DFT results

When Bi3TiAl2O9 (P4/mmm) (at 8 GPa) is calculated with DFT-PBEsol, the average DOS within approximately ±0.4 eV of the Fermi level is 0.181 states/eV per atom.

We ran AM05 on RuNb3O8 (R-3, #148) (remark: doubtful: the average over energy may be far from the value at the Fermi level itself, and can even change the other way) and found that its average DOS within approximately ±0.4 eV of the Fermi level is 0.595 states/eV per atom.

We ran DFT-PBEsol on ZrSi5Ge6 (P3m1, #156) (remark: doubtful) and found that its average DOS within approximately ±0.4 eV of the Fermi level is 0.263 states/eV per atom.

When Fe8Co7Ni (P4/mmm) is calculated with DFT-r2SCAN, the average DOS within approximately ±0.4 eV of the Fermi level is 0.514 states/eV per atom, the spin polarisation of the electronic states near the Fermi level is -47.88 % and the maximum atom-resolved spin moment is 3.069 μ_B.

We ran vdW-DF on MoRu11 (R32, #155) and found that its average DOS within approximately ±0.4 eV of the Fermi level is 0.922 states/eV per atom.

When TiTaNbC3 (Pm, #6) (applied [001]–[100] shear of +1.5%) is calculated with DFT-r2SCAN, the average DOS within approximately ±0.4 eV of the Fermi level is 0.308 states/eV per atom, the energy difference ΔE with respect to the unstrained lattice is 1.857 meV per atom and the stress in shear is 3.611 GPa.

We ran DFT-PBE on AlZrTaC3 (C2/m) and found that its average DOS within approximately ±0.4 eV of the Fermi level is 0.213 states/eV per atom and its total energy with respect to the Imm2-ordered phase is 11.99 meV per atom.

We ran DFT-PBE on Zr2CN (P4/mmm) (P4/mmm order with 67% unlike pairs) and found that its average DOS within approximately ±0.4 eV of the Fermi level is 0.252 states/eV per atom and its total energy with respect to the P4mm-ordered phase is -12.48 meV per atom.